r²SCAN gives hexagonal PrPdSb (praseodymium palladium antimonide) (No. 194) an atomic volume of 24.9 A^3/atom.
r2SCAN+rVV10 gives a neutral Zn vacancy (V$_\text{Zn}$) in monoclinic KZnHTe (No. 11) (μ_Zn at the Zn-rich limit) an E$_f$ of 0.57 eV.
r2SCAN+rVV10 predicts that a (02$\bar{2}$1)-oriented surface of rhombohedral (SF$_6$)(F$_2$) (No. 148) has a surface formation energy of 0.09 J/m2.
r²SCAN gives monoclinic Ba$_4$CuNiTi$_2$O$_{12}$ (No. 8) a crystallographic density D$_x$ of 6.12 g/cc, a formation energy ΔE$_{cp}$ relative to the most competing phases of 46 meV atom⁻¹ and a cohesive energy E$_c$ of 5.56 eV per atom.